Calculated properties

compound	system	functional	remark	core-level Rh 3d5/2 binding energy (from the Fermi level, calibrated to one measured line) [eV]	core-level Rh 3d5/2 binding-energy shift (relative to the substrate's own line) [eV]
bare Rh(111) slab	surface Rh atom (bonded to 9 Rh, and to C of the adsorbate; 0.1 Å above the adsorbate-free surface's top heavy atom; one of 2 alike) beside reacted Cr(CO)6 (split into C4CrO4 (on Rh) and 2 × CO (on Rh)), coverage 1.01 per nm²	RPBE ΔSCF on r2SCAN+rVV10 geometries	its lab check passed, but had no case like this; other products may be lower	306.84	-0.38